First-principles data

When Ca<sub>Na</sub> in Na<sub>6</sub>MgS<sub>4</sub> (No. 186) (Wyck. 6c, x/a = 0.47, y/b = 0.53, z/c = 0.33) is calculated with r²SCAN with HSE06 band edges, the transition level ε(0/+1) measured from the VBM is 3.49 eV and the transition level ε(0/+1) measured down from the CBM is 0.07 eV. When Al<sub>Zr</sub> in ZrSnF<sub>6</sub> (No. 13) is calculated with DD-RSH-CAM, the transition level ε(-1/+1) measured from the VBM is 2.54 eV and the transition level ε(-1/+1) measured down from the CBM is 4.03 eV. We ran r²SCAN with HSE06 band edges on N<sub>O</sub> in Ba<sub>3</sub>In<sub>2</sub>O<sub>6</sub> (No. 139) (Wyckoff site 8g, x = 0, y = 0.5, z = 0.08) and found that its free-to-bound emission linewidth at 300 K (hole capture in charge state -1) is 0.53 eV. When the Sc<sub>7</sub>GeS<sub>5</sub> (1 3 0) surface (No. 63) (outermost layer ScGe, subsurface 2 Sc and 2 S) is calculated with r2SCAN, the E<sub>surf</sub> is 0.80 J/m². When the (0001) surface of Sc2Fe3Si (P63/mmc) (ending in half a plane of Si over Sc) is calculated with r2SCAN, the shift of the outer Si atoms toward the vacuum, relative to the slab midplane is -0.15 angstrom. We ran r2SCAN on a randomly mixed alloy of Al<sub>0.75</sub>Mn<sub>0.25</sub>B<sub>2</sub> (No. 191) and found that its mean Al–B NN distance is 2.37 angstrom and its mean Mn–B NN distance is 2.38 angstrom. We ran r2SCAN on the BaLaPt<sub>2</sub>Zn<sub>2</sub> (0001) surface (No. 164) (outermost layer Zn, subsurface Pt) and found that its WF is 4.34 eV. We ran r2SCAN on V<sub>Ag</sub><sup>×</sup> in Ag<sub>3</sub>AsS<sub>4</sub> (No. 31) (Wyckoff position 4b (0.23, 0.31, 0.46), in the Ag-rich limit) and found that its formation energy is 0.82 eV. We ran HSE06 on the LiZn(SO<sub>4</sub>)F (0 0 1) surface (No. 62) (outermost layer 2 O, subsurface Zn, from the bulk band edges) and found that its VBM depth below vacuum is 8.59 eV. When Ga on Ge's site in Ge(SeO3)2 (Pa-3) is calculated with HSE06, the transition level ε(-1/+1) measured from the VBM is 0.77 eV and the transition level ε(-1/+1) measured down from the CBM is 4.32 eV. When the (110) surface of Mg2Si2As3P (C2) (ending in half a plane of As over Mg) is calculated with r2SCAN, the averaged surface energy E<sub>surf</sub> is 0.92 J/m² and the isotropic part of the mean tensile surface stress is 2.4 N/m. We ran r2SCAN on the Y<sub>3</sub>Si<sub>4</sub> (0 0 1) surface (No. 63) (outermost layer Si, subsurface Y) and found that its WF is 4.48 eV.